With RPBE-D3//r2SCAN+rVV10, we obtain for atomic O adsorbed on α-quartz SiO2(0001) with 9.7 geminal silanols per nm² (coverage 0.70 per nm²) (remark: the same calculation in r2SCAN+rVV10 missed its lab check; at best metastable, as a reacted form is lower in r2SCAN+rVV10; a bond of the surface opens) an adsorption energy, defined as E(adsorbate/surface) − E(surface) − E(free adsorbate) of -1.07 eV and an adsorption energy using one-half the total energy of free O2 as the zero of 1.82 eV.